DFT results

Within LDA, NaLi2MoF6 (space group R-3) is found to have a magnetic moment per atom of 0.30 μB per atom. Ca₃CoO₆ (space group C2/m, #12) was studied in LDA, where its magnetic moment per atom equals 0.30 μB per atom. SrHfCoAs₂ (space group I4̄m2, #119) was studied in HISS, where its magnetic moment per atom equals 0.29 μB per atom. Within r²SCAN, manganese aluminum boride MAB phase is found to have a magnetic moment per atom of 0.19 μB per atom.